{"formula": "ordered Ba0.5Sr0.5CdSi0.75Ge0.25", "sg": "I4mm", "xc": "LDA", "density of states within about 0.4 eV of the Fermi energy [states/eV per atom]": 0.271}
{"formula": "NbRu3", "sg": "R-3m", "xc": "LDA", "density of states within about 0.4 eV of the Fermi energy [states/eV per atom]": 1.073}